Computed values

Compound & Space group & Theory & Result \\
\hline
ordered Hf$_{0.5}$Zr$_{0.5}$O$_2$ & Cmmm, no. 65 & PBEsol & G$_{VRH}$ 98.74 GPa; Young's modulus (Voigt–Reuss–Hill average) 257.1 GPa; energy relative to the Pmmn phase 31.12 meV per atom; ν$_{VRH}$ 0.302; longitudinal wave speed c$_L$ in a polycrystal 6.886 km/s \\
Pd2FeCo & Pmm2 & PET-OMat-S (machine-learned potential) & G$_{VRH}$ 46.18 GPa; Young's modulus (Voigt–Reuss–Hill average) 126.7 GPa; ν$_{VRH}$ 0.371; longitudinal wave speed c$_L$ in a polycrystal 4.755 km/s; S-wave velocity of the polycrystalline material 2.151 km/s; θ$_D$ from elastic constants 302.3 K \\
K$_2$MgSnF$_6$ & C2/m, no. 12 & PBE & G$_{VRH}$ 17.60 GPa; Young's modulus (Voigt–Reuss–Hill average) 46.26 GPa; ν$_{VRH}$ 0.314; longitudinal wave speed c$_L$ in a polycrystal 4.351 km/s; S-wave velocity of the polycrystalline material 2.266 km/s \\
CdInGaS$_4$ & P222, no. 16 & MACE-MPA-0 (machine-learned potential) & G$_{VRH}$ 18.13 GPa; Young's modulus (Voigt–Reuss–Hill average) 46.62 GPa; ν$_{VRH}$ 0.286; longitudinal wave speed c$_L$ in a polycrystal 3.894 km/s; S-wave velocity of the polycrystalline material 2.133 km/s; θ$_D$ from elastic constants 241.2 K \\
Zr2N2O & I4/mmm & MACE-MPA-0 (machine-learned potential) & G$_{VRH}$ 19.42 GPa; Young's modulus (Voigt–Reuss–Hill average) 55.51 GPa; largest normal-mode wavenumber at the simulation cell's Brillouin-zone center 735.6 1/cm; ν$_{VRH}$ 0.429; longitudinal wave speed c$_L$ in a polycrystal 6.173 km/s; S-wave velocity of the polycrystalline material 2.172 km/s \\
Fe$_2$PtPd & P4/mmm, no. 123 & MACE-MPA-0 (machine-learned potential) & G$_{VRH}$ 78.47 GPa; Young's modulus (Voigt–Reuss–Hill average) 205.6 GPa; c$_{11}$ 336.0 GPa; c$_{12}$ 87.83 GPa; c$_{13}$ 143.3 GPa; c$_{33}$ 215.8 GPa \\
ordered Sn$_{0.5}$GeSi$_{1.5}$N$_4$ & Pm, no. 6 & PET-OMat-S (machine-learned potential) & G$_{VRH}$ 80.35 GPa; Young's modulus (Voigt–Reuss–Hill average) 204.6 GPa \\
Cr$_5$P$_4$I$_4$ & P3m1, no. 156 & SevenNet-l3i5 (machine-learned potential) & G$_{VRH}$ 18.63 GPa; Young's modulus (Voigt–Reuss–Hill average) 48.36 GPa; c$_{11}$ 80.60 GPa; c$_{12}$ 25.91 GPa; c$_{13}$ 24.90 GPa; c$_{33}$ 53.52 GPa \\